| compound | symmetry | case | theory | mean separation ⟨d⟩ between germanium and its 9 closest neighbors [Å] |
|---|---|---|---|---|
| Co2Ti2SiGe | Pmc21 | 4 + 4 superlattice | DFT-r2SCAN | 2.512 |